When Si on Ga's site next to Zn on Ga's site in zinc-blende GaP (space group F-43m) (charge 0, Cs symmetry, local vibrational mode: the 3rd highest of 3) is calculated with r²SCAN, the harmonic frequency is 448 cm^-1, the harmonic frequency calculated in the 64-atom host supercell with one k-point is 450 cm^-1 and the harmonic wavenumber for ²⁸Si → ³⁰Si isotopic substitution at the Si atom of the defect is 440 cm^-1.
When a W dopant on a Hf site paired with a La dopant on a Hf site in monoclinic HfO2 (charge +2, spin 1/2, about C1 symmetry, nucleus: Hf with 7 O at 2.01 to 2.24 Å, 2.22 Å from the atom with the most spin) is calculated with PBEsol on HSE06 geometries, the integrated spin magnetization in the atom's Voronoi volume is -0.004 electrons.
We ran r2SCAN+rVV10 on rev-vdW-DF2 geometries on an ordered monolayer of the thiol C6H6S (R-SH → RS* + ½ H2, R = phenyl) on bare (0001)-oriented rhenium surface (remark: not checked against measurements; a small difference, which magnifies errors) and found that its differential reaction energy per molecule from 4.36 to 5.08 molecules/nm² (negative = favorable) is -2.3 eV.
When a free-standing 0.2 nm thick (112) film of Pt2Si (space group I4/mmm) (1 atomic layer) is calculated with PBEsol on rescaled r2SCAN geometries, the N(EF) is 0.434 states/(eV atom).